germanium(II) sulfide (GeS) (space group R3m, #160); MACE-MPA-0 (machine-learned potential); Hill-averaged shear modulus G<sub>H</sub>: 20.29 GPa; Young's modulus E in the Hill approximation: 53.01 GPa; C<sub>11</sub>: 90.15 GPa; C<sub>12</sub>: 32.66 GPa; C<sub>13</sub>: 37.61 GPa; C<sub>33</sub>: 43.58 GPa
barium dichloride (BaCl<sub>2</sub>) (space group Fm-3m, #225), cell parameters taken from SrCl<sub>2</sub>; GGA-PBE; Hill-averaged shear modulus G<sub>H</sub>: 13.53 GPa; Young's modulus E in the Hill approximation: 37.49 GPa; C<sub>11</sub>: 78.74 GPa; C<sub>12</sub>: 42.28 GPa; C<sub>44</sub>: 11.06 GPa